- AlGaO3 (space group No. 155), (0001)-oriented surface, top layer Al, then 3 O, from the bulk band edges: DFT-r2SCAN IP 6.65 eV
- CrBaF4 (space group No. 140), (001)-oriented surface, top layer a half layer of Cr, then 2 F, from the bulk band edges: r²SCAN+U IP 5.66 eV